Computed values

Within DFT (PBE), Co₄InP₁₀ in R3m, #160 is found to have a net moment of 0.00 μB per atom.